Computed values

According to DFT-LDA, the (1 1 0) tetragonal Cd2OTe surface (I-42d) (6.1 Å thick film) has an E_vac − E_VBM of 5.44 eV. At the DFT (PBEsol) level, the (1 0 0) monoclinic YHOSe surface (P2_1/m) (10.3 Å thick film) shows an E_vac − E_VBM of 5.25 eV. At the MVS level, the (0 1 0) orthorhombic Al2Ga3P4Sb surface (Imm2) (7.9 Å thick film) shows an E_vac − E_VBM of 5.24 eV. According to hybrid DFT (HSE06), the (1 0 0) orthorhombic NiCs2Po2 surface (Immm) (7.9 Å thick film) has an E_vac − E_VBM of 2.47 eV. According to hybrid DFT (HSE06), the (11-20) surface of MgCdSTe (R3m) (4.3 Å film) has an E_vac − E_VBM of 6.48 eV. According to DFT (PBEsol), the (0 1 0) monoclinic ordered Hg0.25Zn0.75Te surface (Cm) (6.5 Å thick film) has an E_vac − E_VBM of 5.14 eV. According to DFT (PBEsol), the (110) surface of HgF2 (Fm-3m) (9.8 Å film) has an E_vac − E_VBM of 7.34 eV. At the N12-SX level, a sheet of monoclinic Mo2WSe4Te2 (Cm) (2-layer) (remark: doubtful) shows an E_vac − E_VBM of 5.59 eV. According to DFT (r2SCAN), the (1 0 1) tetragonal Cs2TeCl4Br2 surface (I4/mmm) (12.2 Å thick film) has an E_vac − E_VBM of 6.11 eV. According to HISS, the (1 0 0) tetragonal europium dicarbide surface (I4/mmm) (3.8 Å thick film) has an E_vac − E_VBM of 4.90 eV. According to SCAN, the (1 0 1) tetragonal PtSe surface (P4_2/m) (9.6 Å thick film) has an E_vac − E_VBM of 5.45 eV. According to hybrid DFT (HSE06), the (100) surface of Al5P2Sb3 (I-4m2) (4.2 Å film) has an E_vac − E_VBM of 5.41 eV. At the BEEF-vdW level, the (001) surface of Na2Li2HfO4 (C2/m) (12.2 Å film) shows an E_vac − E_VBM of 4.56 eV. At the DFT (PBEsol) level, the (1 0 0) tetragonal Rb2PBr5 surface (I4mm) (19.3 Å thick film) shows an E_vac − E_VBM of 5.76 eV. According to hybrid DFT (HSE06), the (11-20) rhombohedral AlCoLa2O6 surface (R-3) (8.0 Å thick film) has an E_vac − E_VBM of 6.83 eV. At the DFT (r2SCAN) level, the (0 1 0) orthorhombic PbN3Br surface (Pnma) (4.2 Å thick film) shows an E_vac − E_VBM of 6.56 eV. According to r2SCAN+D3(BJ), the (11-20) trigonal Al2GaN2P surface (P3m1) (5.0 Å thick film) has an E_vac − E_VBM of 5.29 eV. According to DFT (PBEsol), the (1 0 1) tetragonal yttrium titanium oxysulfide surface (I4/mmm) (7.4 Å thick film) has an E_vac − E_VBM of 4.98 eV. According to DFT (r2SCAN), Te substituting for Se in a sheet of hafnium(IV) selenide (on 1 of 32 sublattice sites) has an E_vac − E_VBM of 5.87 eV. According to DFT (r2SCAN), the (0 0 1) tetragonal lanthanum orthotantalate surface (I4_1/a) (8.6 Å thick film) has an E_vac − E_VBM of 7.09 eV. At the DFT (r2SCAN) level, the (0 1 0) monoclinic BiSO3F surface (P2_1/m) (10.6 Å thick film) shows an E_vac − E_VBM of 6.53 eV. According to rVV10, a sheet of trigonal Li2TeCl6 (P-31m) (2-layer) has an E_vac − E_VBM of 7.57 eV. According to DFT (PBEsol), the (1 0 0) tetragonal VZnAgO4 surface (I-4) (7.6 Å thick film) has an E_vac − E_VBM of 6.86 eV. According to SG4, the (11-20) rhombohedral Al4InN2P3 surface (R3m) (7.3 Å thick film) has an E_vac − E_VBM of 5.21 eV. At the MS-B86bl level, the (0 1 0) monoclinic RbO2F2 surface (C2/m) (8.8 Å thick film) shows an E_vac − E_VBM of 5.92 eV. According to hybrid DFT (HSE06), the (110) surface of KTaN2 (I-42d) (6.1 Å film) has an E_vac − E_VBM of 3.94 eV. According to OFR2, the (1 0 0) monoclinic ScSeS surface (P2_1) (14.7 Å thick film) (remark: doubtful: the cells may differ in a second way, such as a distortion that only some of them made, so their differences needn't come from the stated change) has an E_vac − E_VBM of 4.54 eV. At the HISS level, the (1 0 0) orthorhombic SrRbCl3 surface (Pnma) (7.9 Å thick film) shows an E_vac − E_VBM of 8.26 eV. At the AM05 level, the (1 0 0) monoclinic bismuth orthovanadate surface (C2) (6.3 Å thick film) shows an E_vac − E_VBM of 7.54 eV. At the DFT (PBEsol) level, the (1 0 0) tetragonal CuGdOSe surface (P4/nmm) (5.8 Å thick film) shows an E_vac − E_VBM of 3.43 eV. At the DFT (r2SCAN) level, the (0 1 0) monoclinic CaKBrI2 surface (P2_1/m) (6.9 Å thick film) shows an E_vac − E_VBM of 6.29 eV. At the DFT (r2SCAN) level, the (11-20) rhombohedral LuKO2 surface (R-3m) (5.0 Å thick film) shows an E_vac − E_VBM of 3.50 eV.